Calculated properties

HSE gives InBiTe2 in C2/m a modulus of rigidity (Hill average) of 9.32 GPa, a polycrystalline Young's modulus (Hill) of 25.23 GPa, a highest Γ-point phonon frequency of the simulation cell of 163.7 1/cm, a ν (Hill average) of 0.354, a longitudinal wave velocity of the polycrystalline aggregate of 2.551 km s⁻¹ and a transverse sound velocity vt of the polycrystalline aggregate of 1.211 km s⁻¹.
PET-OMat-S (machine-learned potential) gives TiV6Ga in Amm2 a modulus of rigidity (Hill average) of 33.31 GPa, a polycrystalline Young's modulus (Hill) of 93.08 GPa, a ν (Hill average) of 0.397, a longitudinal wave velocity of the polycrystalline aggregate of 5.583 km s⁻¹, a transverse sound velocity vt of the polycrystalline aggregate of 2.308 km s⁻¹ and a Debye temperature ΘD from the average sound velocity of 322.2 K.
GGA-PBEsol predicts that CaZnP in C2/m has a modulus of rigidity (Hill average) of 32.04 GPa, a polycrystalline Young's modulus (Hill) of 82.27 GPa, a ν (Hill average) of 0.284, a longitudinal wave velocity of the polycrystalline aggregate of 5.367 km s⁻¹ and a transverse sound velocity vt of the polycrystalline aggregate of 2.948 km s⁻¹.
PET-OMAD-S (machine-learned potential) predicts that CuInTeS in Cc has a modulus of rigidity (Hill average) of 20.92 GPa, a polycrystalline Young's modulus (Hill) of 56.02 GPa, a highest Γ-point phonon frequency of the simulation cell of 295.6 1/cm, a ΔE_mix vs. I-42d CuInS2 and I-42d CuInTe2 of 17.30 meV atom⁻¹, a ν (Hill average) of 0.339 and a longitudinal wave velocity of the polycrystalline aggregate of 3.899 km s⁻¹.
GGA-PBEsol predicts that K2InBiI6 in R-3 has a modulus of rigidity (Hill average) of 4.48 GPa, a polycrystalline Young's modulus (Hill) of 12.08 GPa, an elastic stiffness c11 of 19.00 GPa, an elastic stiffness c12 of 10.48 GPa and an elastic stiffness c13 of 11.51 GPa.
PET-MAD-S 1.6 (machine-learned potential) gives Zr3Cu4Ga2 in P-62m a modulus of rigidity (Hill average) of 62.20 GPa, a polycrystalline Young's modulus (Hill) of 159.4 GPa, an elastic stiffness c11 of 193.6 GPa, an elastic stiffness c12 of 77.35 GPa, an elastic stiffness c13 of 91.60 GPa and an elastic stiffness c33 of 183.1 GPa.
PET-OMAD-S (machine-learned potential) predicts that RbTlGe2Cl6 in R3 has a modulus of rigidity (Hill average) of 4.01 GPa, a polycrystalline Young's modulus (Hill) of 10.66 GPa, an elastic stiffness c11 of 14.37 GPa, an elastic stiffness c12 of 8.81 GPa, an elastic stiffness c13 of 7.73 GPa and an elastic stiffness c33 of 15.45 GPa.
PET-OMAD-S (machine-learned potential) gives MgO in P63/m a modulus of rigidity (Hill average) of 32.57 GPa, a polycrystalline Young's modulus (Hill) of 87.52 GPa, an elastic stiffness c11 of 123.2 GPa, an elastic stiffness c12 of 59.91 GPa, an elastic stiffness c13 of 82.46 GPa and an elastic stiffness c33 of 166.7 GPa. Measurements on MgO (Fm-3m) find a shear modulus of 130 GPa. Measurements on MgO (cubic, Fm-3m) find a Young's modulus of 320 GPa.
MACE-MPA-0 (machine-learned potential) gives ScAgGa in P-6m2 a modulus of rigidity (Hill average) of 41.78 GPa, a polycrystalline Young's modulus (Hill) of 106.5 GPa, an elastic stiffness c11 of 169.4 GPa, an elastic stiffness c12 of 71.33 GPa, an elastic stiffness c13 of 37.26 GPa and an elastic stiffness c33 of 108.5 GPa.
GGA-PBEsol predicts that Zn3Ta2O8 in Cmce has a modulus of rigidity (Hill average) of 41.55 GPa, a polycrystalline Young's modulus (Hill) of 111.0 GPa, a highest Γ-point phonon frequency of the simulation cell of 854.8 1/cm, a ν (Hill average) of 0.336, a longitudinal wave velocity of the polycrystalline aggregate of 4.814 km s⁻¹ and a transverse sound velocity vt of the polycrystalline aggregate of 2.392 km s⁻¹.
PET-OMat-S (machine-learned potential) predicts that FeCN2 in R-3m has a modulus of rigidity (Hill average) of 40.62 GPa, a polycrystalline Young's modulus (Hill) of 106.8 GPa, an elastic stiffness c11 of 117.0 GPa, an elastic stiffness c12 of 34.80 GPa, an elastic stiffness c13 of 100.4 GPa and an elastic stiffness c33 of 363.3 GPa.
PET-MAD-S 1.6+D3(BJ) (machine-learned potential) predicts that CsMgH2F in P4/mmm has a modulus of rigidity (Hill average) of 36.24 GPa, a polycrystalline Young's modulus (Hill) of 86.20 GPa, an elastic stiffness c11 of 67.46 GPa, an elastic stiffness c12 of 31.83 GPa, an elastic stiffness c13 of 30.15 GPa and an elastic stiffness c33 of 103.4 GPa.